First-principles data

La4MgSi3O13 (P63), at 300 K by r2SCAN meta-GGA -> median heat-carrier MFP 16 nm, median v_g of heat-carrying phonons 2.8 km s⁻¹, median relaxation time of heat-carrying phonons 5.8 ps
Y2CS (R-3m, rhombohedral), evaluated at temperature T = 600 K by r2SCAN meta-GGA -> median heat-carrier MFP 14 nm, median v_g of heat-carrying phonons 3.2 km s⁻¹, median relaxation time of heat-carrying phonons 4.3 ps
cubic perovskite BaNbO3 (Pm-3m), at 300 K by r2SCAN meta-GGA -> median heat-carrier MFP 27 nm, median v_g of heat-carrying phonons 3.2 km s⁻¹, median relaxation time of heat-carrying phonons 10 ps
BiSr2Cs2Sb (P4mm, tetragonal), evaluated at temperature T = 300 K by r2SCAN+rVV10 -> median heat-carrier MFP 16 nm, median v_g of heat-carrying phonons 1.3 km s⁻¹, median relaxation time of heat-carrying phonons 12 ps
Sr9Cu2Zn4O14 (C2/m), at 600 K by r2SCAN meta-GGA -> median heat-carrier MFP 16 nm, median v_g of heat-carrying phonons 2.5 km s⁻¹, median relaxation time of heat-carrying phonons 6.0 ps
GaScSr2Se5 (Cmc21, orthorhombic), evaluated at temperature T = 600 K by r2SCAN+rVV10 -> median heat-carrier MFP 9.7 nm, median v_g of heat-carrying phonons 2.0 km s⁻¹, median relaxation time of heat-carrying phonons 4.4 ps
delafossite LuAgO2 (R-3m), at 300 K by r2SCAN meta-GGA -> median heat-carrier MFP 45 nm, median v_g of heat-carrying phonons 2.5 km s⁻¹, median relaxation time of heat-carrying phonons 16 ps
Zn2SiO5 (Imm2, orthorhombic), evaluated at temperature T = 600 K by r2SCAN meta-GGA -> median heat-carrier MFP 38 nm, median v_g of heat-carrying phonons 2.9 km s⁻¹, median relaxation time of heat-carrying phonons 10 ps
BaSrC2O6 (C2/c, monoclinic), evaluated at temperature T = 300 K by r2SCAN meta-GGA -> median heat-carrier MFP 14 nm, median v_g of heat-carrying phonons 2.4 km s⁻¹, median relaxation time of heat-carrying phonons 4.6 ps
Mg2MnP2O8 (P21/c, monoclinic), evaluated at temperature T = 600 K by r2SCAN+U -> median heat-carrier MFP 12 nm, median v_g of heat-carrying phonons 3.3 km s⁻¹, median relaxation time of heat-carrying phonons 3.2 ps
ScGa2MoO6 (C2/c), at 300 K by r2SCAN+U -> median heat-carrier MFP 140 nm, median v_g of heat-carrying phonons 3.4 km s⁻¹, median relaxation time of heat-carrying phonons 36 ps
beta-lutetium pyrosilicate, evaluated at temperature T = 300 K by r2SCAN meta-GGA -> median heat-carrier MFP 68 nm, median v_g of heat-carrying phonons 3.0 km s⁻¹, median relaxation time of heat-carrying phonons 17 ps
gallium monoxide (GaO) (P41212, tetragonal), evaluated at temperature T = 300 K by r2SCAN meta-GGA -> median heat-carrier MFP 83 nm, median v_g of heat-carrying phonons 2.8 km s⁻¹, median relaxation time of heat-carrying phonons 27 ps
Al5CuTe8 (C2, monoclinic), evaluated at temperature T = 300 K by r2SCAN+rVV10 -> median heat-carrier MFP 100 nm, median v_g of heat-carrying phonons 1.9 km s⁻¹, median relaxation time of heat-carrying phonons 50 ps
Al2Ga2Bi2O9 (Pbam, orthorhombic), evaluated at temperature T = 300 K by r2SCAN meta-GGA -> median heat-carrier MFP 77 nm, median v_g of heat-carrying phonons 2.6 km s⁻¹, median relaxation time of heat-carrying phonons 26 ps
BiIrP (P21/c, monoclinic), evaluated at temperature T = 300 K by r2SCAN meta-GGA -> median heat-carrier MFP 130 nm, median v_g of heat-carrying phonons 2.3 km s⁻¹, median relaxation time of heat-carrying phonons 59 ps
SnP2Se3S3 (R3), at 300 K by r2SCAN+rVV10 -> median heat-carrier MFP 73 nm, median v_g of heat-carrying phonons 2.3 km s⁻¹, median relaxation time of heat-carrying phonons 26 ps
IrY6O12 (R-3, rhombohedral), evaluated at temperature T = 600 K by r2SCAN meta-GGA -> median heat-carrier MFP 20 nm, median v_g of heat-carrying phonons 3.3 km s⁻¹, median relaxation time of heat-carrying phonons 5.6 ps
Zr3N4 (Pnma), at 300 K by r2SCAN meta-GGA -> median heat-carrier MFP 11 nm, median v_g of heat-carrying phonons 2.9 km s⁻¹, median relaxation time of heat-carrying phonons 3.8 ps
Y5Gd11O24 (C2, monoclinic), evaluated at temperature T = 300 K by r2SCAN meta-GGA -> median heat-carrier MFP 150 nm, median v_g of heat-carrying phonons 2.8 km s⁻¹, median relaxation time of heat-carrying phonons 39 ps
Zn4KAsP2 (R-3m, rhombohedral), evaluated at temperature T = 300 K by r2SCAN meta-GGA -> median heat-carrier MFP 6.6 nm, median v_g of heat-carrying phonons 2.2 km s⁻¹, median relaxation time of heat-carrying phonons 2.9 ps
PtCdSr3O6 (R-3c, rhombohedral), evaluated at temperature T = 600 K by r2SCAN meta-GGA -> median heat-carrier MFP 12 nm, median v_g of heat-carrying phonons 2.7 km s⁻¹, median relaxation time of heat-carrying phonons 3.8 ps
Y3Ge5 (Fdd2), at 600 K by r2SCAN meta-GGA -> median heat-carrier MFP 7.4 nm, median v_g of heat-carrying phonons 2.4 km s⁻¹, median relaxation time of heat-carrying phonons 3.1 ps
Sr2BN2F (Pnma, orthorhombic), evaluated at temperature T = 600 K by r2SCAN meta-GGA -> median heat-carrier MFP 6.7 nm, median v_g of heat-carrying phonons 2.4 km s⁻¹, median relaxation time of heat-carrying phonons 2.7 ps